| Crystal | Symmetry | Case | experiment | Method | Remark | Result |
|---|---|---|---|---|---|---|
| CaFe3Al9 | C2/m, #12 | compare: mixture | - | RPBE | - | volume in RPBE 15.64 Å³ per atom; formation energy in RPBE -0.294 eV per atom; largest moment on an atom in RPBE 1.55 μB |
| Y2O2Te | I4/mmm | - | - | r2SCAN with independent particles and HSE06's gap, where absorption reaches 1 per μm | by direct transitions alone, 1.40 eV above the indirect gap | photon energy at which absorption reaches 1 per μm 3.05 eV |
| marcasite ruthenium diphosphide | - | - | density 6.256 g/cm³ (loellingite, 298 K) | r2SCAN | - | density 6.19 g/cm³; energy above competing phases -76 meV/atom; cohesive energy 5.05 eV/atom |
| Er5HgTl3 | P6_3/mcm, #193 | - | - | r2SCAN, with independent particles | - | film's extinction coefficient k at 365 nm 2.05; film's refractive index n at 365 nm 2.23 |